Calculated properties

Calculations on Ca1 Hf1 Lu2 O6 (Pc, No. 7) with r²SCAN+U, at the excited state's structure yield a Eu²⁺ 5d electron binding energy relative to the conduction band edge of 1.61 eV.
With r²SCAN+U, at the excited state's structure, we obtain for Al1 Ga1 Lu2 O6 (P2_1/c, No. 14) a Eu²⁺ 5d electron binding energy relative to the conduction band edge of -0.20 eV.